Computed values

Q: What does HSE06+D3(BJ) give for As2Se3 in C2/m, No. 12 (uniaxially strained by +1.5% along [100])?
A: The frequency of the lowest Γ-point optical mode (negative values denote imaginary frequencies) is 53.31 cm-1.

Q: What does r²SCAN give for Ag2FeSiS4 in Fmm2, No. 42?
A: The polycrystalline transverse sound velocity is 2.157 km s⁻¹ and the Debye temperature Θ_D from the average sound velocity is 263.4 K.

Q: What does LDA give for KZnAs in P6_3/mmc, No. 194?
A: The calculated energy gap is 0.48 eV.

Task: estimate the r²SCAN result for Sn5C3Si2 in Cm.
Answer: mean distance between the carbon site and the 4 closest atoms 2.128 Å

Q: What does optB88-vdW give for Cd6TeS5 in P1, No. 1 (remark: doubtful: it includes the strain energy of another functional's geometry)?
A: The formation energy is -0.57 eV atom⁻¹.

Task: estimate the r²SCAN+SOC result for Ti5Si in Cmmm.
Answer: volume per atom 16.1 Å³ per atom

Q: What does GGA-PBEsol give for Ba2CrSbO6 in Fm-3m, No. 225?
A: The Hill shear modulus is 104.0 GPa, the VRH-averaged elastic modulus E is 256.4 GPa, the maximum local spin moment is 2.486 Bohr magnetons, the isotropic Poisson ratio (VRH) is 0.232, the polycrystalline P-wave velocity is 6.524 km s⁻¹ and the polycrystalline transverse sound velocity is 3.852 km s⁻¹.

Q: What does HSE12s give for V2Se5 in C2/c, No. 15 (remark: doubtful)?
A: The volume per atom is 22.0 Å³ per atom.

Q: What does GGA-PBEsol give for BaScPdCd in R3m?
A: The DOS within ~0.2 eV of E_F is 0.971 states/eV per atom, the Fermi-surface average of v_F is 2.713 10⁵ m/s, the Hill shear modulus is 16.88 GPa, the VRH-averaged elastic modulus E is 44.14 GPa, the elastic tensor component C11 is 82.23 GPa and the elastic tensor component C12 is 38.44 GPa.

Task: estimate the PET-OMAD-S (machine-learned potential) result for RhSi2 in Fm-3m, No. 225.
Answer: volume per atom 14.9 Å³ per atom

Q: What does GGA-PBEsol give for NiAuTe in P4/nmm?
A: The ρ_0λ within the basal plane is 12.72 10⁻¹⁶ Ω m², the c-axis resistivity–mean free path product is 13.68 10⁻¹⁶ Ω m², the isotropic Poisson ratio (VRH) is 0.407, the polycrystalline P-wave velocity is 3.483 km s⁻¹, the polycrystalline transverse sound velocity is 1.380 km s⁻¹ and the Debye temperature Θ_D from the average sound velocity is 177.7 K.

Q: What does PET-OMat-S+D3(BJ) (machine-learned potential) give for NaLi2LaP2 in P-3m1, No. 164?
A: The formation energy is -1.01 eV atom⁻¹.